First-principles data

a (101)-oriented CaZr4Zn5 surface (P4/mmm) (d_slab = 9.9 Å) was studied in hybrid DFT (HSE06), where its calculated bandgap equals 0.00 eV.
a (10-10)-oriented Ca3Mg3In2Ga surface (P-62m) (d_slab = 20.6 Å) was studied in HSE12, where its calculated bandgap equals 0.00 eV.
Within DFT-PBEsol, BaSrOsRhO6 (R3) is found to have a calculated bandgap of 0.00 eV.
Within DFT (r2SCAN), a (11-20)-oriented Ni2Au3CuSn6 surface (P-31m) (d_slab = 3.6 Å) is found to have a calculated bandgap of 0.00 eV.
Within hybrid DFT (HSE06), melilite-type Ba2CuGe2O7 is found to have a calculated bandgap of 3.60 eV.
Within hybrid DFT (HSE06), the (101) surface of AuCuIn4 (P4/mmm) (7.4 Å film) is found to have a calculated bandgap of 0.00 eV.
Zn5CdS2SeTe3 (Cm) was studied in GW (G0W0@r2SCAN), where its calculated bandgap equals 1.97 eV.
Within HISS, TaVCrC2 (R3m) is found to have a calculated bandgap of 0.00 eV.
A nanosheet of WMo2ReSe8 (Pm) (3L) was studied in HSE06+D3(BJ), where its calculated bandgap equals 0.00 eV.
a (110)-oriented HfCoNiIn surface (F-43m) (d_slab = 6.6 Å) was studied in hybrid DFT (HSE06), where its calculated bandgap equals 0.00 eV.
Within hybrid DFT (HSE06), a (10-10)-oriented YNi4Ga2Al surface (R-3m) (d_slab = 3.5 Å) is found to have a calculated bandgap of 0.00 eV.
Within HSEsol, the (10-10) surface of TiRhP (P-62m) (21.5 Å film) is found to have a calculated bandgap of 0.00 eV.
The (110) surface of Ba3Ga2 (C2/c) (6.1 Å film) was studied in hybrid DFT (HSE06), where its calculated bandgap equals 0.00 eV.
Within hybrid DFT (HSE06), a (11-20)-oriented BaCuZn2 surface (R-3m) (d_slab = 8.5 Å) is found to have a calculated bandgap of 0.00 eV.
Ge5Si (P-62m) was studied in SCAN, where its calculated bandgap equals 0.18 eV.
Within DFT (LDA), Zr3In2Ga (P4/mmm) is found to have a calculated bandgap of 0.00 eV.